First-principles data

r²SCAN predicts that Sr2TiSiO6 in C2 has a net magnetic moment μ of 0.00 Bohr magnetons per atom.

r2SCAN+rVV10 predicts that LaBi₃O₆ in P1̄, triclinic has a calculated density of 8.03 g/cm^3, a signed distance to the hull of all other phases (positive above) of 85 meV per atom and a cohesive energy (E_coh) of 4.79 eV atom⁻¹.

r2SCAN+rVV10 predicts that V₃NiSb₅ in P3̄m1, trigonal has a calculated band gap of 0.00 eV.

GGA-PBEsol gives Ni2Pd5Cu4Au in P4/mmm a largest site-resolved magnetic moment of 0.80 Bohr magnetons, a magnetization of 0.00 T, an absolute spin polarisation at the Fermi level of 0.00 % and an energy of the lowest non-ferromagnetic order relative to the ferromagnetic state of -6 meV per magnetic atom.